Calculated properties

When phosphorus-site germanium (Ge_{P}) in NaScP2S6 (Fdd2) (25% Ge doping) is calculated with r²SCAN, the lattice constant a is 8.212 Å, the lattice constant b is 11.37 Å, the lattice constant c is 21.99 Å, the mean distance from the doped site to its 4 nearest neighbours is 2.247 Å and the change in volume per atom is 1.086 %.
We ran rev-vdW-DF2 on Au4CuSn3 (P-6m2) and found that its density of states within about 0.4 eV of the Fermi level is 0.401 states/eV per atom.